Calculated properties

formula  symmetry  case  theory  result
SrB3PO8  P3  no spin  r2SCAN  calculated min. direct gap 5.00 eV
ZnWMoO7  P2_1/m  -  r2SCAN  calculated min. direct gap 2.14 eV
Li5Cr8Mo3O19  P1  -  r²SCAN+U  calculated min. direct gap 2.52 eV
AlPS4  P-42c  -  HSE06  calculated min. direct gap 3.76 eV
Pt3Te2Se4  C2/m  -  r2SCAN  calculated min. direct gap 0.52 eV
BaSr2B2N4  I4/mmm  -  HSE06  calculated min. direct gap 3.08 eV
TlLaSe2  R-3m  -  HSEsol  calculated min. direct gap 2.58 eV; calculated density 6.69 g/cm^3; decomposition energy (negative if stable) 1 meV/atom
SbB3S6  R3  -  HSE06  calculated min. direct gap 3.28 eV
AgHgSBr  P2/m  -  HSE06  calculated min. direct gap 2.29 eV
TlCN  R3m  -  HSE06  calculated min. direct gap 4.96 eV
CaBeCdP2  P21/m  -  PBE  calculated min. direct gap 1.17 eV
KNbTeO6  Imma  -  r²SCAN+rVV10  calculated min. direct gap 3.40 eV